Computed values

Hf₂TaNbC₄(111) slab (P2/m, no. 10) by r²SCAN → surface energy 1.71 J/m²